## RhWTi2 (P4/mmm, tetragonal)
PET-OMat-S (machine-learned potential) results
remark: without LO-TO splitting
top zone-centre optical mode: 315 cm⁻¹

## GaLaO3 (P63/mmc, hexagonal)
r2SCAN+D3(BJ) results
ΔEf: -2.86 eV per atom

## Ti4Al3 (P6/mmm)
HSE12s+SOC results
lowest optical phonon frequency at Γ (imaginary shown as negative): 157.8 cm⁻¹

## Pb2K2S3 (C2/m, monoclinic)
r2SCAN+rVV10 results
electron band mass: 0.79 mₑ

## AuB3 (P-6m2, hexagonal)
HSE06 hybrid DFT results
calculated bandgap energy: 0.00 eV

## B4AsP3 (Cm, monoclinic)
r2SCAN meta-GGA results
ΔEf: -0.36 eV per atom

## MoZnN2 (P63mc, hexagonal), +3% (10-10) biaxial strain, out-of-plane dimension fixed
DFT (PBEsol) results
lowest optical phonon frequency at Γ (imaginary shown as negative): 51.30 cm⁻¹

## NiCu5Pt2 (I4/mmm, tetragonal), ε_biax = -2% in the (100) plane
r2SCAN+SOC results
cell volume per atom: 12.1 Å³ per atom

## MoVS4 (Pm, monoclinic)
SCAN+rVV10 results
cell volume per atom: 17.4 Å³ per atom

## AlMnV (I4mm, tetragonal)
HSE06 hybrid DFT results
DOS near EF (about ±0.2 eV): 0.604 states/eV per atom
mean carrier speed at the Fermi energy: 3.960 10⁵ m/s

## PtCs2F4Cl2 (I4/mmm, tetragonal), uniaxial strain ε = +2% along [001]
r2SCAN meta-GGA results
a-axis length: 7.038 Å
length of lattice vector c: 8.475 Å
crystallographic density Dx: 4.809 g/cm3
average distance from each atom to its closest neighbor: 2.338 Å
minimum first-shell coordination distance d_min of Cl: 2.317 Å
largest Cl–ligand distance in the first coordination shell: 2.317 Å

## AlZn2KS4 (I-42m, tetragonal)
TM results
remark: doubtful: it includes the strain energy of another functional's geometry
ΔEf: -0.92 eV per atom

## BiTlLi2I4Br2 (P1, triclinic)
DD-PBE0 results
calculated bandgap energy: 3.67 eV

## Sn4Ge3PbSi2 (R3m, rhombohedral)
vdW-DF3-opt1 results
remark: doubtful: it includes the strain energy of another functional's geometry
ΔEf: 0.18 eV per atom

## Zn3AuPd2 (P4/mmm, tetragonal), ε_biax = +1.5% in the (001) plane
LDA (VWN) results
DOS near EF (about ±0.2 eV): 0.330 states/eV per atom

## CuNCO (Cmcm, orthorhombic)
rVV10 results
ΔEf: 0.24 eV per atom